Calculated properties

formula & space group & case & functional & result \\
\hline
Hf8Si & I4/mmm, #139 & - & HSE12 & volume per atom 22 Å³ per atom \\
KV2S2O & P4/mmm, #123 & (001) biaxial strain, ε = +1.6% & DFT-PBEsol & magnetic moment per atom 0.0 μ_B/atom \\
AlGaTe3 & Pmm2, #25 & - & PET-OMAD-S (machine-learned potential) & volume per atom 31 Å³ per atom \\
Pt5CdSi & P4/mmm, #123 & - & PET-OMat-S (machine-learned potential) & lowest optical-branch frequency at the BZ center (negative for an imaginary mode) 55.02 cm⁻¹ \\